Calculated properties

1. CH3CCHC adsorbed on Ru(10-11): RPBE//rev-vdW-DF2 (remark: the same calculation in rev-vdW-DF2 missed its lab check) E_f (vs. CH4(g), H2(g)) 4.08 eV
2. F on O's site in amorphous InGaZnO4 (cooled at 3 K/ps), at an O site originally bonded to Ga at 1.88 Å, Zn at 2.02 Å, Zn at 2.10 Å, In at 2.29 Å, Fermi level at the conduction band minimum, against ½F2 and ½O2: HISS (remark: a learned potential made the glass; not checked against measurements; one site in one model) E_f (q = +1) -0.56 eV
3. BBr on Mo(321): rev-vdW-DF2 (remark: this method missed its lab check; some starts fell apart, so it may be short-lived) formation energy w.r.t. BH3(g) + HBr(g) + H2(g) -2.91 eV
4. RhCp(CO) adsorbed on Rh(111): optB88-vdW//rev-vdW-DF2 (remark: the same calculation in rev-vdW-DF2 missed its lab check) ΔEf [Rh(s), CH4(g), H2O(g), H2(g) reference] 5.70 eV
5. atomic Ni adsorbed on Al/Ni-terminated NiAl(110) precovered with 5.3 Al(CH3) per nm², surface cell area 0.94 nm²: optB88-vdW//rev-vdW-DF2 (remark: the same calculation in rev-vdW-DF2 missed its lab check on clean surfaces) formation energy against Ni(s) -0.52 eV, ΔE_ads relative to the clean surface (positive = weaker adsorption) -1.43 eV